Calculated properties

Hf5Si4 in P4_12_12, No. 92, Ti on the Hf site (6-fold site), 1/20 substitution; PET-MAD-S 1.6 (machine-learned potential); substitution energy: -0.13 eV
NbAu2Ag, (110) film, about 8 Å thick; DFT (r2SCAN); calculated band gap: 0.00 eV
Ta2PdSe6 in C2/m; vdW-DF-C09; density of states within about 0.4 eV of the Fermi level: 0.182 states/eV per atom
GeInLa4 in P2_1/m, No. 11, Ba on the La site (next to 2 Ge and 1 In), 1/16 substitution; hybrid DFT (HSE06) (remark: doubtful: it includes the strain energy of another functional's geometry); substitution energy: 0.71 eV